The (001) facet of TaRh<sub>2</sub> [I4<sub>1</sub>/amd] (6.0 Å thick film) was studied in LDA, where its mean density of states in a window of roughly ±0.2 eV centred on E<sub>F</sub> equals 0.632 states/eV per atom.